Calculated properties

formula  space group  case  method  remark  result  lab value
Al4In2P3Sb3  P3m1  -  r²SCAN  doubtful: the gap is so narrow that the bands may be crossed or inverted  calculated lowest direct bandgap 0.025 eV  -
ZnNa2SiTe4  I-4  -  B3LYP  -  calculated lowest direct bandgap 2.934 eV  -
InScO3  P6_3/mmc  -  r²SCAN  -  calculated lowest direct bandgap 2.894 eV  -
Ga4CO4  Cmc2_1  in the Al4CO4 lattice  r²SCAN  -  calculated lowest direct bandgap 3.521 eV  -
BiYTl2S4  P2/m  in the K2YBiS4 lattice  HSE06  -  calculated lowest direct bandgap 1.814 eV  -
NbAlCa2O6  Fm-3m  -  WC  -  calculated lowest direct bandgap 2.984 eV  -
polar orthorhombic HfO2  Pca2_1  -2.25% [001] uniaxial strain, lateral dimensions fixed  HSE06  -  calculated lowest direct bandgap 6.402 eV; harmonic mean of the directional hole effective masses 1.918 m₀; stress along the uniaxial loading direction (positive for tension) -9.303 GPa  unstrained HfO2 (phase not stated): smallest direct gap = 5.9 eV
TiGeO4  C2/m  -  HSE06  -  calculated lowest direct bandgap 4.779 eV; median optical transition energy E_med 8.955 eV  -